Computed values

At the HSEsol level, Ta4GaIn3O16 (space group C2, No. 5) shows a computed lowest direct bandgap of 5.347 eV.
According to hybrid DFT (HSE06), NiPtRu4 (space group P3m1, No. 156) has a computed band gap of 0.00 eV.
According to PBEsol+DMFT, CrTi2N3 (space group I4/mmm, No. 139) (under biaxial strain of -2.25% in the (001) plane, other dimensions fixed) has a maximum long-time d-shell magnetic moment in the paramagnetic phase of 1.512 Bohr magnetons and a highest instantaneous on-site magnetic moment of the d electrons of 2.207 Bohr magnetons.
At the optB86b-vdW level, GaIr2Sc (space group Fm-3m, No. 225) shows a compression modulus of 206 GPa.
According to WC, Ru3Nb2Ta3 (space group Cmmm, No. 65) (remark: doubtful: it includes the strain energy of another functional's geometry) has a formation enthalpy of -0.26 eV atom⁻¹.
According to hybrid DFT (HSE06), Mg2Si (space group Pnma) (at 12 GPa) has a computed band gap of 0.00 eV. Measurements on Mg2Si (antifluorite, Fm-3m) at ambient pressure find a band gap of 0.77 eV (0 K, indirect).
At the DFT (r2SCAN) level, WV2Si6 (space group C222, No. 21) (+2% strain applied along the [001] axis) shows a unit cell dimension a of 4.561 Å, a lattice parameter b of 7.873 Å, a lattice parameter c of 6.495 Å, a calculated density of 6.469 g cm⁻³, a mean nearest-neighbour (NN) spacing of 2.508 Å and a minimum first-shell coordination distance d_min of W of 2.578 Å.
According to mBJ, In2CuAgSe2Te2 (space group C2, No. 5) has a computed band gap of 0.62 eV.